InAl2GaAs2Sb2 in Cm, No. 8 was studied in r2SCAN, where its electron effective mass equals 0.12 electron masses.
Within PBEsol, La3AgO6 in P2/m, No. 10 (remark: doubtful) is found to have an electron effective mass of 1.79 electron masses.
Pb5SSe3Te in I4mm, No. 107 was studied in HISS, where its electron effective mass equals 0.37 electron masses.
Sc3AuO6 in P-1 was studied in r2SCAN, where its electron effective mass equals 1.72 electron masses.
Within mBJ, Fr2NiH4 in I4/mmm, No. 139 is found to have an electron effective mass of 0.70 electron masses.
BaCaSnAsP in Cmc21, No. 36 was studied in r2SCAN, where its electron effective mass equals 0.33 electron masses.
Sr5CaO6 in C2/m, No. 12 was studied in r²SCAN+D3(BJ) (remark: doubtful), where its electron effective mass equals 0.52 electron masses.
Li4Ga4S4Te3Se in P1, No. 1 was studied in PBEsol, where its electron effective mass equals 0.31 electron masses.
Within PBEsol, NaBH3 in P-1, No. 2 is found to have an electron effective mass of 0.66 electron masses.
Within r²SCAN+rVV10, Pt3NiO8 in R-3m, No. 166 is found to have an electron effective mass of 2.32 electron masses.
Pb6STe5 in P-3m1 was studied in r2SCAN (remark: doubtful), where its electron effective mass equals 0.19 electron masses.
Within r²SCAN+rVV10, AuN2Te in P-1, No. 2 is found to have an electron effective mass of 0.74 electron masses.
Within r²SCAN+D3(BJ), Sb2Te5 in C2/m, No. 12 is found to have an electron effective mass of 0.16 electron masses.
Within r2SCAN, Ba4Sr4CuAg3Sb4 in P-43m, No. 215 is found to have an electron effective mass of 0.17 electron masses.
Within LDA, AgGaP2S6 in C2, No. 5 is found to have an electron effective mass of 0.32 electron masses.
CdHgV2O6 in P1, No. 1 was studied in HSE06+D3(BJ), where its electron effective mass equals 0.47 electron masses.
Within PBEsol, LaLuO3 in C2/m, No. 12 is found to have an electron effective mass of 1.21 electron masses.
Within r2SCAN, CdGa2GeN4 in I-42m, No. 121 is found to have an electron effective mass of 0.15 electron masses.
Zr3S5Te in P31m, No. 157 was studied in MGGAC, where its electron effective mass equals 0.69 electron masses.
AlGa5Si6P6 in Cm, No. 8 was studied in BEEF-vdW (remark: doubtful), where its electron effective mass equals 0.34 electron masses.
Within GLLB-SC, CaCdC4N4S4 in C2, No. 5 (remark: doubtful) is found to have an electron effective mass of 1.82 electron masses.
A 2D sheet of USeO5 in P21/m, No. 11 (1L) was studied in r²SCAN+D3(BJ) (remark: doubtful), where its electron effective mass equals 7.37 electron masses.
Within SCAN+rVV10, MgZnSi2P4 in I-4, No. 82 is found to have an electron effective mass of 0.33 electron masses.
Within MVS, AlVNb2O8 in Cm, No. 8 (remark: doubtful: the gap is so narrow that the bands may be inverted) is found to have an electron effective mass of 3.15 electron masses.